Compound & Space group & Case & Functional & Calculated widest gap near the Fermi level [eV] & Calculated gap between filled and empty levels [eV] \\
\hline
pyrite-type platinum diphosphide & Pa$\bar{3}$ & neutral Li interstitial defect (Li$_\text{i}$), 24-atom supercell & PW91 & 1.050 & 0.000 \\